Calculated properties

Task: estimate the r²SCAN ΔSCF on r²SCAN+rVV10 geometries result for a C atom (bonded to 2 C and N) of intact adsorbed aniline on Al$_2$O$_3$ (amorphous, bare surface) (coverage 0.90 per nm²) (remark: one small patch, and a learned potential made the glass).
Answer: C 1s binding energy (referenced to the vacuum level of the adsorbate-free surface, calibrated to one measured line) 292.15 eV

Task: estimate the r²SCAN with HSE06 band edges result for a Rh dopant on a Zn site in zinc-blende ZnSe [F-43m] (remark: a charge may not be stable).
Answer: most positive stable charge state 2 e

Task: estimate the result of a mean-field microkinetic model on rev-vdW-DF2 (worse than guessing on published processes) for thermal ALD of Rh on Rh(100) using Rh(hfac)(CO)$_2$ followed by SiH$_4$ (doses: 10 Pa for 2 s then 100 Pa for 10 s, with 5 s purges, hfac: hexafluoroacetylacetonate) (remark: this model missed its lab check; the model has no sink for the precursor's carbon, so any that stays limits growth; no growth of Rh, with solid Si favoured; that may be false, as this functional puts deposition too far uphill).
Answer: net Rh GPC at 100 °C 0.00 atoms/nm², net Rh GPC at 200 °C 0.00 atoms/nm², net Rh GPC at 300 °C 0.00 atoms/nm² and net Rh GPC at 400 °C 0.00 atoms/nm²

Task: estimate the PW6B95-D3(BJ)//ωB97X-D3(BJ) result for GeHF$_3$ + HF → GeF$_4$ + H$_2$ (gas-phase protonolysis).
Answer: reaction enthalpy ΔH$_r$ (298 K) -32.6 kJ mol⁻¹

Task: estimate the r²SCAN+rVV10 on rev-vdW-DF2 geometries result for an ordered monolayer of the carboxylic acid C13H10O2 (R-COOH → RCOO* + ½ H2, R = biphenyl-4-yl) on pristine (111) facet of Ni (3.85 molecules per nm², 2 per cell) (remark: this kind of calculation missed its lab check; such changes were mostly too negative).
Answer: work function shift relative to the uncoated surface -1.47 eV

Task: estimate the ωB97X-D3(BJ) result for gaseous Mo(CO)5(thf)⁺ (doublet, cation of: pentacarbonyl(tetrahydrofuran)molybdenum).
Answer: Mo Hirshfeld charge 0.33 e, minimum Hirshfeld charge on a single CO ligand 0.05 e, highest net charge on an individual carbonyl ligand from Hirshfeld population analysis 0.08 e, Hirshfeld charge on the THF ligand 0.33 e, Hirshfeld spin population ρ$_{spin}$(Mo) 0.66 and minimum Hirshfeld spin population of an individual coordinated CO 0.03

Task: estimate the optB88-vdW//rev-vdW-DF2 result for the reaction Ru(dmbd)(CO)3* → Ru(CH3C(CH)C(CH2)CH3)(CO)3* + H* on Ru(10-15) precovered with 5.9 O per nm² (1.69 nm² cell, dmbd: 2,3-dimethylbutadiene) (remark: the same calculation in rev-vdW-DF2 missed its lab check on clean surfaces' barriers; the search may have missed a lower arrangement of the layer; the clean surface was searched harder than the layer; it binds differently on the clean surface).
Answer: transition-state energy relative to that on the clean surface, both referenced to the gas phase 2.33 eV

Q: What does r²SCAN+rVV10//rev-vdW-DF2 give for SiHCl$_3$* dissociating into SiHCl$_2$* and Cl* on Ni/Si-terminated NiSi (111) precovered with 1.9 1-dimethylamino-2-propoxide per square nanometre (1.54 nm² cell, dmap: 1-dimethylamino-2-propoxide) (remark: the same calculation in rev-vdW-DF2 missed its lab check on clean surfaces' barriers; the layer has a lower arrangement that the search missed; the clean surface was searched harder than the layer; the saddle is mainly another motion than the bond's breaking; the clean surface's cell may differ in width)?
A: The transition-state energy relative to that on the clean surface, both referenced to the gas phase is -0.22 eV.

Q: What does r²SCAN+rVV10 give for W(NtBu)2(NMe2)2 adsorbed on chlorinated rutile TiO2(110), with 2.6 terminal Cl and 2.6 bridging Cl per nm² (coverage 0.44 per nm², intact) (remark: the gap nearly closes, so it's sensitive to the cell and method)?
A: The minimum nonbonded H(ads)···Ti(surf) distance is 3.05 Å and the maximum adsorption-induced W–N bond length change is 0.013 Å.

Task: estimate the PBEsol on HSE06 geometries result for a vanadium dopant on a Si site paired with a F interstitial in 4H-SiC (4H polytype, charge +1, spin 1/2, on the quasi-cubic site of Si, about C1 symmetry).
Answer: total spin population on the C atoms 0.09 electrons, total spin population on the F atoms 0.02 electrons, total spin population on the Si atoms 0.09 electrons and total spin population on the V atoms 0.80 electrons

Q: What does r²SCAN+rVV10 give for P at the coincidence interface of Rh(111) with two sheets of graphene (one solute atom per 0.81 nm², matched at 13:16 surface cells, rotated by 13.9°, graphene strained by -1.6% and -1.6%) (remark: the same calculation in r2SCAN missed its lab check; an idealized interface, with no sites tried inside the graphene; the host has moments that may be an artifact)?
A: The Rice-Wang cohesion enhancement per segregant atom on the graphene fracture face (negative values indicate embrittlement) is 5.06 eV and the ΔW$_{sep}$ per area, solute on the graphene fracture surface is 1.00 J/m^2.

Q: What does TASK on r²SCAN geometries give for Ce-doped InGaZnO$_4$ (R3m, 11.1% of In sites substituted, 1.4×10²¹ cm⁻³) (crystal with Ga and Zn in separate layers, periodic array of neutral dopants, at the undoped r2SCAN lattice, no spin-orbit coupling) (remark: not checked against measurements; dopant states pin the Fermi level, so the carrier count is an estimate)?
A: The Ω$_{cell}$ × rms electron–dopant matrix element M$_{kk}$′ for k and k′ 0.73 Å⁻¹ apart at 1.51 eV from the band edge is 39 eV Å³.

Q: What does PBEsol give for random vacancies on the Si sublattice of tetragonal FeSi$_2$ [P4/mmm] (6.2 per 100 lattice sites, or 9% of the Si sites, begun with parallel moments) (remark: not fully relaxed)?
A: The RMS atomic displacement from lattice sites is 0.14 Å and the largest principal lattice strain in any cell vs. the perfect crystal at the same volume (±2 points) is 0.3 %.

Q: What does CCSD(T)//ωB97X-D3(BJ) give for gas-phase GeH$_4$ activation by Pt(CH$_3$)$_2$(CO) through oxidative addition to yield PtH(GeH$_3$)(CH$_3$)$_2$(CO) (remark: the same calculation in ωB97M-V missed its lab check on transition metals' reaction enthalpies; a species has a lower, rearranged form; the bond is only partly broken in the product)?
A: The reaction enthalpy ΔH$_r$ (298 K) is -82.6 kJ mol⁻¹.

Q: What does HSE06 on r²SCAN geometries give for an O atom (bonded to 3 In; 3.44 Å from the defect) at an O vacancy holding one H (charge -1; as H on metal; the missing O was bonded to 1 In and 2 Ga; nearest metals Ga at 1.5 Å, In at 1.6 Å, Ga at 2.3 Å, Ga at 3.3 Å and In at 3.4 Å) in non-crystalline In-Ga oxide of metal composition In:Ga = 1:2 (remark: such values missed their lab check; a learned potential made the glass; metals trap two of the electrons, and in HSE06 such forms are almost never as stable as charge +1)?
A: The C_Q (e²qQ/h) of ¹⁷O is 5.03 MHz.

Task: estimate the RPBE//r²SCAN+rVV10 result for the etch step CH2F2(g) → CH2 (on 1 N) + 2 F (each on 1 Al), with the surface's Al-N formed, and Al-N parted (CH2F2 breaking its C-F bond) on unpassivated AlN(10-10) surface (0.93 nm² cell) (remark: not checked against measurements; crowded by its periodic images).
Answer: activation barrier relative to the adsorbed reactants 0.64 eV, ΔE$_{TS}$ vs. isolated reactants 0.48 eV and reverse activation barrier 5.21 eV